Simulation summary

[r2SCAN] Ge5Se4S [C2/m, #12]: electron occupation of the 4s subshell per germanium atom = 1.9, Ge 4s-band center vs. EF (occupied states) = -7.77 eV, electron occupation of the 4p subshell per germanium atom = 1.9, electron occupation of the 4p subshell per selenium atom = 4.3, Se 4p-band center vs. EF (occupied states) = -4.00 eV, electron occupation of the 3p subshell per sulfur atom = 4.5
[r2SCAN] La3RuAg2 [Immm, #71]: electron occupation of the 4d subshell per silver atom = 9.8, Ag 4d-band center vs. EF (occupied states) = -5.22 eV
[r2SCAN] AcPuN2Br [P2_1/m, #11]: electron occupation of the 5f subshell per plutonium atom = 5.0, mean energy of the filled plutonium 5f states measured from the valence band edge = -1.27 eV, electron occupation of the 2p subshell per nitrogen atom = 3.7, mean energy of the filled nitrogen 2p states measured from the valence band edge = -2.39 eV, electron occupation of the 4p subshell per bromine atom = 5.3, mean energy of the filled bromine 4p states measured from the valence band edge = -4.39 eV
[r2SCAN] Ba2NiRuGa6 [R-3m, #166]: electron occupation of the 4s subshell per gallium atom = 1.3, Ga 4s-band center vs. EF (occupied states) = -6.39 eV, electron occupation of the 4p subshell per gallium atom = 2.2, Ga 4p-band center vs. EF (occupied states) = -3.03 eV
[r2SCAN] Mo2O4(P2O7) [Pnma, #62]: electron occupation of the 4d subshell per molybdenum atom = 3.4, mean energy of the filled molybdenum 4d states measured from the valence band edge = -3.90 eV, electron occupation of the 3p subshell per phosphorus atom = 1.1, mean energy of the filled phosphorus 3p states measured from the valence band edge = -5.50 eV, electron occupation of the 2p subshell per oxygen atom = 4.8, mean energy of the filled oxygen 2p states measured from the valence band edge = -2.68 eV
[r2SCAN] Ba2AgGe2Si [Fmmm, #69]: electron occupation of the 4p subshell per germanium atom = 3.4, Ge 4p-band center vs. EF (occupied states) = -2.60 eV, electron occupation of the 3p subshell per silicon atom = 3.4, Si 3p-band center vs. EF (occupied states) = -2.73 eV
[r²SCAN+rVV10] AuI [Cmme, #67]: electron occupation of the 5d subshell per gold atom = 9.7, mean energy of the filled gold 5d states measured from the valence band edge = -3.76 eV, electron occupation of the 5p subshell per iodine atom = 5.2, mean energy of the filled iodine 5p states measured from the valence band edge = -3.11 eV
[r2SCAN] BaSr2Ga2Ge2 [Immm, #71]: electron occupation of the 4s subshell per germanium atom = 1.5, Ge 4s-band center vs. EF (occupied states) = -8.15 eV, electron occupation of the 4p subshell per germanium atom = 3.7, Ge 4p-band center vs. EF (occupied states) = -1.87 eV
[r2SCAN] Ce2OsPt3Si4 [P-4m2]: electron occupation of the 5d subshell per cerium atom = 2.4, Ce 5d-band center vs. EF (occupied states) = -3.04 eV, electron occupation of the 4f subshell per cerium atom = 1.1, Ce 4f-band center vs. EF (occupied states) = -0.55 eV, electron occupation of the 5d subshell per osmium atom = 7.2, Os 5d-band center vs. EF (occupied states) = -2.84 eV
[r²SCAN+rVV10] C17H17N3O [P2_1, #4]: electron occupation of the 2p subshell per carbon atom = 2.8, mean energy of the filled carbon 2p states measured from the valence band edge = -4.51 eV, electron occupation of the 1s subshell per hydrogen atom = 0.7, mean energy of the filled hydrogen 1s states measured from the valence band edge = -5.04 eV, electron occupation of the 2p subshell per oxygen atom = 4.4, mean energy of the filled oxygen 2p states measured from the valence band edge = -3.77 eV
[r²SCAN+rVV10] BaMo6Te8 [R-3, #148]: electron occupation of the 5p subshell per barium atom = 6.0, Ba 5p-band center vs. EF (occupied states) = -14.00 eV, electron occupation of the 4d subshell per molybdenum atom = 5.3, Mo 4d-band center vs. EF (occupied states) = -2.48 eV, electron occupation of the 5s subshell per tellurium atom = 1.8, Te 5s-band center vs. EF (occupied states) = -11.52 eV
[r2SCAN] Ag2Au [I4/mmm, #139]: electron occupation of the 4d subshell per silver atom = 9.9, Ag 4d-band center vs. EF (occupied states) = -4.72 eV, electron occupation of the 5d subshell per gold atom = 9.8, Au 5d-band center vs. EF (occupied states) = -4.36 eV
[r²SCAN+rVV10] KHg2InBr8 [P-1]: electron occupation of the 3p subshell per potassium atom = 6.0, mean energy of the filled potassium 3p states measured from the valence band edge = -11.89 eV, electron occupation of the 5d subshell per mercury atom = 10, mean energy of the filled mercury 5d states measured from the valence band edge = -5.65 eV, electron occupation of the 5s subshell per indium atom = 0.9, mean energy of the filled indium 5s states measured from the valence band edge = -5.66 eV
[r2SCAN] Y2RhCu3Ge4 [P-4m2]: electron occupation of the 4s subshell per germanium atom = 1.4, Ge 4s-band center vs. EF (occupied states) = -9.10 eV, electron occupation of the 4p subshell per germanium atom = 3.1, Ge 4p-band center vs. EF (occupied states) = -3.60 eV
[r²SCAN+U] TlIn2NpBr6 [R3, #146]: electron occupation of the 6s subshell per thallium atom = 2.0, mean energy of the filled thallium 6s states measured from the valence band edge = -4.29 eV, electron occupation of the 6p subshell per thallium atom = 0.7, electron occupation of the 5s subshell per indium atom = 1.9, mean energy of the filled indium 5s states measured from the valence band edge = -2.52 eV, electron occupation of the 5p subshell per indium atom = 0.8
[r²SCAN+rVV10] La6Au2NS [P21/c]: electron occupation of the 5d subshell per lanthanum atom = 2.0, La 5d-band center vs. EF (occupied states) = -1.84 eV, electron occupation of the 4f subshell per lanthanum atom = 0.1, La 4f-band center vs. EF (occupied states) = -2.19 eV, electron occupation of the 5d subshell per gold atom = 9.5, Au 5d-band center vs. EF (occupied states) = -4.92 eV
[r2SCAN] Hf4BCS2 [P2/m, #10]: electron occupation of the 5d subshell per hafnium atom = 2.9, Hf 5d-band center vs. EF (occupied states) = -3.80 eV, electron occupation of the 2p subshell per boron atom = 2.7, B 2p-band center vs. EF (occupied states) = -2.61 eV, electron occupation of the 2p subshell per carbon atom = 3.4, C 2p-band center vs. EF (occupied states) = -3.78 eV
[r2SCAN] Pr3Ni6Si2 [Im-3m, #229]: electron occupation of the 5d subshell per praseodymium atom = 2.5, Pr 5d-band center vs. EF (occupied states) = -2.50 eV, electron occupation of the 3d subshell per nickel atom = 8.9, Ni 3d-band center vs. EF (occupied states) = -2.01 eV, electron occupation of the 3p subshell per silicon atom = 3.1, Si 3p-band center vs. EF (occupied states) = -3.41 eV
[r2SCAN] Zr8C2N [C2/m]: electron occupation of the 4d subshell per zirconium atom = 2.9, Zr 4d-band center vs. EF (occupied states) = -1.55 eV, electron occupation of the 2p subshell per carbon atom = 3.3, C 2p-band center vs. EF (occupied states) = -2.72 eV, electron occupation of the 2p subshell per nitrogen atom = 4.1, N 2p-band center vs. EF (occupied states) = -4.50 eV
[r2SCAN] Ca2Pd3ZnSi4 [P-4m2]: electron occupation of the 4d subshell per palladium atom = 9.3, Pd 4d-band center vs. EF (occupied states) = -4.14 eV, electron occupation of the 3d subshell per zinc atom = 9.9, Zn 3d-band center vs. EF (occupied states) = -7.57 eV, electron occupation of the 3p subshell per silicon atom = 3.2, Si 3p-band center vs. EF (occupied states) = -3.21 eV
[r2SCAN] WMoRhPt [Pmmm]: electron occupation of the 5d subshell per tungsten atom = 4.8, W 5d-band center vs. EF (occupied states) = -3.21 eV, electron occupation of the 4d subshell per molybdenum atom = 5.2, Mo 4d-band center vs. EF (occupied states) = -3.04 eV, electron occupation of the 4d subshell per rhodium atom = 8.2, Rh 4d-band center vs. EF (occupied states) = -3.41 eV
[r2SCAN] Gd2Ir2Cu [Immm]: electron occupation of the 5d subshell per gadolinium atom = 2.1, Gd 5d-band center vs. EF (occupied states) = -2.82 eV, electron occupation of the 4f subshell per gadolinium atom = 7.1, Gd 4f-band center vs. EF (occupied states) = -4.98 eV, electron occupation of the 5d subshell per iridium atom = 8.1, Ir 5d-band center vs. EF (occupied states) = -2.60 eV
[r2SCAN] Ta3Si2 [P4/mbm]: electron occupation of the 5d subshell per tantalum atom = 4.2, Ta 5d-band center vs. EF (occupied states) = -3.14 eV, electron occupation of the 3p subshell per silicon atom = 2.9, Si 3p-band center vs. EF (occupied states) = -4.75 eV
[r2SCAN] La2Pd4Sn3Ge [P-4m2]: electron occupation of the 5d subshell per lanthanum atom = 2.1, La 5d-band center vs. EF (occupied states) = -2.21 eV, electron occupation of the 4f subshell per lanthanum atom = 0.2, La 4f-band center vs. EF (occupied states) = -1.71 eV, electron occupation of the 4d subshell per palladium atom = 9.3, Pd 4d-band center vs. EF (occupied states) = -3.38 eV
[r²SCAN+rVV10] C8H17N3O4S2 [P2_1, #4]: electron occupation of the 2p subshell per nitrogen atom = 3.4, mean energy of the filled nitrogen 2p states measured from the valence band edge = -4.22 eV, electron occupation of the 3p subshell per sulfur atom = 1.5, mean energy of the filled sulfur 3p states measured from the valence band edge = -6.06 eV
[r2SCAN] La2Ir4InGe3 [P-4m2, #115]: electron occupation of the 5s subshell per indium atom = 1.1, In 5s-band center vs. EF (occupied states) = -6.30 eV, electron occupation of the 5p subshell per indium atom = 2.0, In 5p-band center vs. EF (occupied states) = -3.98 eV, electron occupation of the 4s subshell per germanium atom = 1.4, Ge 4s-band center vs. EF (occupied states) = -9.39 eV
[r2SCAN] Sc8ZnC4 [C2/m, #12]: electron occupation of the 3d subshell per scandium atom = 1.8, Sc 3d-band center vs. EF (occupied states) = -1.95 eV, electron occupation of the 3d subshell per zinc atom = 10, Zn 3d-band center vs. EF (occupied states) = -6.73 eV, electron occupation of the 2p subshell per carbon atom = 3.5, C 2p-band center vs. EF (occupied states) = -2.47 eV
[r²SCAN+rVV10] C12H20BPSi [P21]: electron occupation of the 3p subshell per phosphorus atom = 2.7, mean energy of the filled phosphorus 3p states measured from the valence band edge = -4.10 eV, electron occupation of the 1s subshell per hydrogen atom = 0.7, mean energy of the filled hydrogen 1s states measured from the valence band edge = -4.39 eV
[r2SCAN] NbNi12Zn3 [P4/mmm, #123]: electron occupation of the 4d subshell per niobium atom = 4.4, Nb 4d-band center vs. EF (occupied states) = -3.49 eV, electron occupation of the 3d subshell per nickel atom = 8.9, Ni 3d-band center vs. EF (occupied states) = -1.96 eV, electron occupation of the 3d subshell per zinc atom = 10, Zn 3d-band center vs. EF (occupied states) = -7.23 eV
[r2SCAN] MnPd12In3 [P4/mmm, #123]: electron occupation of the 3d subshell per manganese atom = 5.4, Mn 3d-band center vs. EF (occupied states) = -2.94 eV, electron occupation of the 4d subshell per palladium atom = 9.4, Pd 4d-band center vs. EF (occupied states) = -2.54 eV, electron occupation of the 5s subshell per indium atom = 1.1, In 5s-band center vs. EF (occupied states) = -6.00 eV
[r2SCAN] BaInF5 [C2/c, #15]: electron occupation of the 2p subshell per fluorine atom = 5.7, mean energy of the filled fluorine 2p states measured from the valence band edge = -1.04 eV
[r2SCAN] BaMgPd [Pnma, #62]: electron occupation of the 5p subshell per barium atom = 6.0, Ba 5p-band center vs. EF (occupied states) = -13.99 eV, electron occupation of the 4d subshell per palladium atom = 9.7, Pd 4d-band center vs. EF (occupied states) = -2.86 eV